## monocation [Fe(C6H4N3)(H2O)5]⁺ in water solution, octahedral, quintet, ligand bound by 1 ring N; ligand, in any protonation state: benzotriazole
ωB97M-V/SMD//B3LYP-D4 with no outer waters results
WBI(Fe–N_ring): 0.21
smallest WBI between Fe and a coordinated water molecule: 0.15
largest Wiberg index between iron and any aqua ligand: 0.17

## monocation [Fe(C3H4N2)(OH)(H2O)4]⁺ in water solution, octahedral, quintet, ligand bound by 1 ring N, protonated at ring N; ligand, in any protonation state: imidazole
ωB97M-V/SMD//B3LYP-D4 with no outer waters results
WBI(Fe–N_ring): 0.21
Fe-OH bond order (Wiberg): 0.34
smallest WBI between Fe and a coordinated water molecule: 0.09
largest Wiberg index between iron and any aqua ligand: 0.14

## aqueous [Fe(C3H4N2)2(H2O)4]³⁺, octahedral, sextet, ligand bound by 2 ring N, protonated at ring N ×2; ligand, in any protonation state: pyrazole
ωB97M-V/SMD//B3LYP-D4 with no outer waters results
WBI(Fe–N_ring): 0.34
smallest WBI between Fe and a coordinated water molecule: 0.21
largest Wiberg index between iron and any aqua ligand: 0.25